Simulation summary

At the r2SCAN level, an O atom (bonded to 2 Ga and 1 Zn at 1.89 to 1.98 Å) in a-InGaZnO4 at a low density of 4.75 g/cm³ (pristine, quenched model 2) (remark: such values missed their lab check; a learned potential made the glass) shows a ¹⁷O C_Q of -4.43 MHz and an asymmetry ηQ of the quadrupole coupling tensor of 0.82.